Computed values

formula  symmetry  case  method  remark  result
Zr5GaSn3  P63/mcm  -  r2SCAN meta-GGA  -  energy release (−ΔE) on reactive uptake of F2 9.51 eV per molecule; relative mass taken up as F2 in the first step 25.0 %
Mn2Fe2Co3Ni  P4/mmm  species: F2, start: crystal  DFT (PBE)  the crystal is unstable  energy release (−ΔE) on reactive uptake of F2 7.20 eV per molecule
Zr5CuSb3  P63/mcm  -  r2SCAN meta-GGA  -  energy release (−ΔE) on reactive uptake of F2 9.59 eV per molecule; relative mass taken up as F2 in the first step 17.2 %
kappa-phase Hf9Mo4Ni  -  -  r2SCAN meta-GGA  -  energy release (−ΔE) on reactive uptake of F2 10.13 eV per molecule; relative mass taken up as F2 in the first step 22.3 %
Zr2Mo3Fe  P63/mmc  -  r2SCAN meta-GGA  -  energy release (−ΔE) on reactive uptake of F2 9.92 eV per molecule; relative mass taken up as F2 in the first step 21.7 %
Hf9Re4Si  P63/mmc  -  r2SCAN meta-GGA  -  energy release (−ΔE) on reactive uptake of F2 10.10 eV per molecule; relative mass taken up as F2 in the first step 16.0 %
Zr5ZnSb3  P63/mcm  -  r2SCAN meta-GGA  -  energy release (−ΔE) on reactive uptake of F2 9.53 eV per molecule; relative mass taken up as F2 in the first step 16.1 %
Hf9Re4Be  P63/mmc  -  r2SCAN meta-GGA  -  energy release (−ΔE) on reactive uptake of F2 10.09 eV per molecule; relative mass taken up as F2 in the first step 20.9 %
Zr5Sn3Ge  P63/mcm  -  r2SCAN meta-GGA  -  energy release (−ΔE) on reactive uptake of F2 9.46 eV per molecule; relative mass taken up as F2 in the first step 34.4 %